DFT results

We ran r²SCAN shifted to the HSE06 gap + SOC on Ra2BiAt in No. 166 and found that its long-wavelength refractive index is 2.78, its optical permittivity ε_opt is 7.75, its refractive index at 589 nm is 2.84, its zero-frequency electronic birefringence Δn(0) is 0.075, its optical anisotropy Δn (589 nm) is 0.512 and its energy at which direct absorption first reaches 1 per micrometre is 0.87 eV. When TiIr2Ga2 in No. 59 is calculated with r2SCAN, the reflectance at 450 nm is 49 %, the reflectance at 550 nm is 51 %, the reflectance at 633 nm is 54 % and the reflectance at 650 nm is 54 %. We ran r²SCAN + SOC on Sr2PN3 in No. 64 and found that its VB spin splitting is 0.00 meV, its spin-splitting parameter α of the valence band is 0.00 eV Å, its spin-splitting energy ΔE (CB) is 0.00 meV and its spin-splitting strength α in the conduction band is 0.00 eV Å. We ran r2SCAN on RbAcPd2H6 in No. 15 and found that its nearest-neighbour Pd–H distance is 1.71 Å, its nearest-neighbour Ac–H distance is 2.56 Å and its nearest-neighbour Rb–H distance is 2.85 Å. When K3Pu3TeS8 in R-3m is calculated with r²SCAN+rVV10 shifted to the HSE06 gap, the long-wavelength refractive index is 2.41, the optical permittivity ε_opt is 5.83, the refractive index at 589 nm is 2.79, the zero-frequency electronic birefringence Δn(0) is 0.380, the optical anisotropy Δn (589 nm) is 0.757 and the energy at which direct absorption first reaches 1 per micrometre is 2.17 eV. We ran r2SCAN on La6Cu2Zn in No. 71 and found that its average net Bader charge per La atom is 0.73 e, its average net Bader charge per Cu atom is -1.40 e and its average net Bader charge per Zn atom is -1.59 e. When CsYCdCl6 in No. 149 is calculated with r²SCAN+rVV10, the mh* (ab plane) is 10 m₀ and the hole mass parallel to the c-axis is 14 m₀. When Hf2IrZn in No. 11 is calculated with r2SCAN, the electric field gradient (EFG) Vzz at zinc nuclei is 7.52 ×10²¹ V/m², the EFG asymmetry parameter η at the Zn site is 0.15, the magnitude of CQ(Zn) is 22.2 MHz and the highest Zn NQR frequency is 6.63 MHz. We ran r²SCAN+U shifted to the HSE06 gap on KCuNiF6 in No. 46 and found that its refractive index at 589 nm for light polarized along a is 1.99, its RI at 589 nm (along b) is 2.19 and its refractive index for 589 nm light polarised parallel to the c-axis is 2.23. When Ti4RuRh3 in P4/mmm is calculated with r2SCAN, the reflectance at 450 nm is 50 %, the reflectance at 550 nm is 47 %, the reflectance at 633 nm is 46 % and the reflectance at 650 nm is 46 %. We ran r2SCAN on Sr4In3Ge in No. 25 and found that its In 5s PDOS per atom integrated over occupied states is 1.4, its EF-referenced center of mass of the occupied In 5s partial DOS is -5.18 eV, its In 5p PDOS per atom integrated over occupied states is 2.8, its EF-referenced center of mass of the occupied In 5p partial DOS is -1.41 eV, its Ge 4s PDOS per atom integrated over occupied states is 1.6 and its EF-referenced center of mass of the occupied Ge 4s partial DOS is -7.79 eV. We ran r2SCAN on Fe3Ni2Pd3 in No. 47 and found that its density of states at the Fermi level is 0.54 per eV per atom. We ran r2SCAN on ScTa5C4 in C2/m and found that its average net Bader charge per Sc atom is 1.67 e, its average net Bader charge per Ta atom is 1.28 e and its average net Bader charge per C atom is -2.01 e. When LaIrCuGa5 in No. 44 is calculated with r2SCAN, the shear modulus μ is 42.8 GPa, the modulus of elasticity in tension is 112 GPa, the negative ratio of transverse to axial strain is 0.31, the mass density is 8.60 g cm⁻³, the incompressibility K is 97.3 GPa and the universal anisotropy index A^U is 0.23. When Hf6RuGa2 in No. 189 is calculated with r2SCAN, the magnitude of CQ(Ga) is 41.6 MHz and the highest Ga NQR frequency is 20.8 MHz. When FrPrTe2 in No. 166 is calculated with r²SCAN+rVV10, the conduction-band effective mass is 0.47 m₀. We ran r2SCAN on Ba3Ag2Si2 in C2/m and found that its ΔEf is -0.36 eV atom⁻¹. We ran r2SCAN on Ag2ZnBi in P4/mmm and found that its interband imaginary permittivity ε″ at 3 eV is 8.8 and its interband imaginary permittivity ε″ at 5 eV is 3.9. We ran r²SCAN+U on La2Mo2O7 in No. 88 and found that its conduction-band effective mass is 1.90 m₀. We ran r2SCAN on In8GaSn5 in No. 82 and found that its ⟨V_Bader⟩(In) is 26.4 Å^3, its ⟨V_Bader⟩(Ga) is 21.9 Å^3 and its ⟨V_Bader⟩(Sn) is 30.0 Å^3. When Mg8PtGe2 in No. 12 is calculated with r2SCAN, the bulk resistivity times mean free path along the axis where the product is largest is 37.9 ×10⁻¹⁶ Ω m². When YB3O6 in Ibam is calculated with r2SCAN, the ⟨V_Bader⟩(Y) is 12.4 Å^3, the ⟨V_Bader⟩(B) is 1.3 Å^3 and the ⟨V_Bader⟩(O) is 13.6 Å^3. We ran r2SCAN on LaAg2Al2 in No. 129 and found that its lanthanum 5d density of states at the Fermi energy per eV per lanthanum atom is 1.22, its lanthanum 4f density of states at the Fermi energy per eV per lanthanum atom is 0.088, its silver 4d density of states at the Fermi energy per eV per silver atom is 0.086 and its aluminum 3p density of states at the Fermi energy per eV per aluminum atom is 0.62. When AgMgF6 in No. 2 is calculated with r2SCAN, the average net Bader charge per Ag atom is 1.84 e, the average net Bader charge per Mg atom is 1.80 e and the average net Bader charge per F atom is -0.61 e. We ran r2SCAN on Zr4ON in No. 15 and found that its plasma frequency ωp is 3.27 eV, its rms Fermi velocity ⟨v_F²⟩^(1/2) is 3.25 ×10⁵ m/s, its ρ0λ product is 16.0 ×10⁻¹⁶ Ω m², its plasma frequency along the direction where it is lowest is 2.44 eV, its highest plasma frequency ωp in any direction is 3.72 eV and its ρλ product along the best axis is 13.5 ×10⁻¹⁶ Ω m². We ran r2SCAN on K3BiTa2O9 in No. 164 and found that its nearest-neighbour Ta–O distance is 1.98 Å, its nearest-neighbour Bi–O distance is 2.09 Å and its nearest-neighbour K–O distance is 2.84 Å. We ran r2SCAN on LiCe2N3 in Immm and found that its Ce 5d PDOS per atom integrated over occupied states is 1.8, its mean energy of the filled cerium 5d states measured from the valence band edge is -2.26 eV, its Ce 4f PDOS per atom integrated over occupied states is 0.9, its mean energy of the filled cerium 4f states measured from the valence band edge is -1.10 eV, its N 2p PDOS per atom integrated over occupied states is 3.9 and its mean energy of the filled nitrogen 2p states measured from the valence band edge is -1.66 eV. When CaLa5Te8 in No. 82 is calculated with r²SCAN+rVV10, the La 5d PDOS per atom integrated over occupied states is 2.0, the La 4f PDOS per atom integrated over occupied states is 0.2, the EF-referenced center of mass of the occupied La 4f partial DOS is -2.71 eV, the Te 5s PDOS per atom integrated over occupied states is 1.7, the EF-referenced center of mass of the occupied Te 5s partial DOS is -12.15 eV and the Te 5p PDOS per atom integrated over occupied states is 4.6. We ran r2SCAN on Ba8IrAu3 in No. 21 and found that its plasma frequency ωp is 1.67 eV, its rms Fermi velocity ⟨v_F²⟩^(1/2) is 3.05 ×10⁵ m/s, its ρ0λ product is 57.7 ×10⁻¹⁶ Ω m², its plasma frequency along the direction where it is lowest is 1.51 eV, its highest plasma frequency ωp in any direction is 1.88 eV and its ρλ product along the best axis is 49.3 ×10⁻¹⁶ Ω m². We ran r2SCAN on Tl3AgMn2Cl9 in No. 164 and found that its Curie point is 340 K, its TMF is 429 K, its Curie–Weiss temperature is 429 K and its bandwidth of spin-wave excitations is 75 meV. When the 193Ir Mössbauer spectrum of NiIrAs6 in No. 12 is calculated with r2SCAN, the δ(Ir) relative to metallic Ir is -0.01 mm/s. We ran r²SCAN+U on La16Ni8O33 in No. 82 (remark: metallic, and in good metals electrons carry most of the heat) and found that its B/G ratio is 1.96, its longitudinal sound velocity is 5.65 km s⁻¹, its transverse sound velocity is 3.11 km s⁻¹, its Debye sound velocity vD is 3.47 km s⁻¹, its Debye temperature TD is 435 K and its κL,min is 1.2 W/m·K.